| crystal | case | theory | remark | intensity-weighted ⟨ν̃_harm⟩ [1/cm] |
|---|---|---|---|---|
| α-cristobalite SiO2(101) slab bearing 4.9 single silanols (≡Si-OH) per square nanometer of surface | band of the Si-O stretch of OH bonded to Hf and Si (mixed with the torsion of OH bonded to Si; 2 modes per cell) at the reacting site before the step Hf-O-H* + InMe3 → Hf-O-InMe2* + CH4 (earlier: HfCl4 binds at O-H and loses Cl as HCl, then H2O replaces the grafted group's Cl with OH, releasing HCl (three times)), 1.6 nm² surface cell | rev-vdW-DF2 | such values missed their lab check in r2SCAN+rVV10 | 821 |